DFT results

1. ScCuOSe in R-3m: r2SCAN meta-GGA mass density 5.670 g cm⁻³, average nearest-neighbour interatomic distance 2.257 angstrom, cell length a 3.716 angstrom, c lattice constant 29.89 angstrom, average Se-site bond length (4 nearest neighbors) 2.454 angstrom
2. CoNiAg6 in Cmmm: DFT (PBEsol) net magnetic moment μ 0.22 Bohr magnetons per atom
3. MnPt9Au2 in P4/mmm: DFT-LDA net magnetic moment μ 0.36 Bohr magnetons per atom
4. Ta5WCo6 in Immm: r2SCAN meta-GGA (remark: doubtful: a missing or small moment may come from starting with too little spin, or none) average volume per atom 13.8 A^3/atom
5. PbZrSe3 in Pm-3m: HSE06 hybrid DFT calculated E_g (direct) 0.913 eV, 50th-percentile optical transition energy 2.853 eV
6. IF5 in Cmc21, at 2 GPa: evGW0@PBEsol calculated E_g (direct) 8.697 eV
7. Ag3I2ClBr6 in C2/m: revTPSS (remark: doubtful: it includes the strain energy of another functional's geometry) enthalpy of formation -0.19 eV per atom
8. Ru2IrCo3Ni2 in Pmmm: r2SCAN+rVV10 DOS near E_F (about ±0.2 eV) 0.878 states/eV per atom, spin polarization near the Fermi level 12.21 %, highest spin magnetic moment among all atomic sites 1.934 μ_B
9. Ta8NiC4S8 in R-3m, +1% biaxial strain in the (0001) plane: r2SCAN meta-GGA (remark: doubtful) average volume per atom 15.5 A^3/atom
10. Sn4Zn2S3Se3 in C2/m, at 4.5 GPa: DFT (PBEsol) DOS near E_F (about ±0.4 eV) 0.198 states/eV per atom
11. CsRbF4 in C2/m: DFT (PBEsol) energy difference ΔE with respect to the Cmmm ordered configuration -37.24 meV atom⁻¹
12. Be8ZrTa3 in Fmmm: HISS calculated band gap 0.00 eV
13. Sc2HfZr2Co2 in P1, +2% uniaxial strain along [100], other dimensions held: DFT (PBEsol) E_strained − E_unstrained 3.540 meV atom⁻¹, stress along the uniaxial loading direction (positive for tension) 2.876 GPa
14. Mg2PbZnTe4 in Pm, +1.5% uniaxial strain along [100]: r2SCAN meta-GGA calculated band gap 0.93 eV
15. Ca2As2O7 in P-1: DFT-LDA electron effective mass m* 0.49 m₀
16. Si2HCl5 in P21/c: MS-PBEl calculated band gap 5.48 eV
17. RbIrSbO6 in P312, on the lattice of RbIrAsO6: r2SCAN meta-GGA average nearest-neighbour interatomic distance 2.024 angstrom, average Sb-site bond length (6 nearest neighbors) 1.971 angstrom
18. Ta3Co4Ag in P3m1: PET-OMat-S (machine-learned potential) enthalpy of formation 0.29 eV per atom
19. Mo3Pd2 in I4/mmm: SCAN (remark: doubtful: it includes the strain energy of another functional's geometry) enthalpy of formation 0.06 eV per atom
20. TaCu2 in Immm: HSE06 hybrid DFT calculated band gap 0.00 eV
21. IrPt4Al5 in P4/mmm: r2SCAN meta-GGA average volume per atom 14.2 A^3/atom
22. MnMo7 in P4/mmm: r2SCAN meta-GGA average volume per atom 15.4 A^3/atom
23. Al5N3P2 in I4/mmm, on the lattice of Al5N3As2: vdW-DF-cx DOS near E_F (about ±0.2 eV) 0.210 states/eV per atom
24. Li2CdSiS3Te in Cm: HSE06 hybrid DFT calculated E_g (direct) 2.931 eV, hole eff. mass (directional harmonic avg.) 0.977 m₀
25. VNiSi in P63/mmc: HSE06 hybrid DFT (remark: without LO-TO splitting) highest optical phonon frequency at Γ 410 cm⁻¹
26. K2CaPbBr6 in Fm-3m: HSE06 hybrid DFT cell length a 11.65 angstrom, mass density 3.384 g cm⁻³, average nearest-neighbour interatomic distance 3.118 angstrom
27. RuO4 in C2/c, +1% biaxial strain in the (001) plane: r2SCAN+D3(BJ) average volume per atom 14.8 A^3/atom
28. FeSi2 in Cmce, +3% biaxial strain in the (100) plane, other dimensions held: r2SCAN meta-GGA calculated E_g (direct) 0.895 eV; vs measured: unstrained FeSi2 (Cmce): smallest direct gap 0.83 eV
29. Pd7Cd in Fm-3m, -1.2% biaxial strain in the (110) plane: r2SCAN meta-GGA average volume per atom 15.2 A^3/atom
30. Ti3Cr2 in R-3m, on the lattice of Ti3Mo2: DFT (PBEsol) calculated band gap 0.00 eV
31. ZrTi2MoN4 in R3m, -1.5% biaxial strain in the (0001) plane: DFT (PBEsol) average volume per atom 9.9 A^3/atom
32. Zn6N in P-31m: MACE-MPA-0 (machine-learned potential) enthalpy of formation 0.16 eV per atom